First-principles data

orthorhombic Pd$_5$CoGe$_3$ (Amm2, orthorhombic) was studied in r2SCAN+rVV10, where its electronic density of states near the Fermi level (within about 0.2 eV) equals 0.466 states/eV per atom.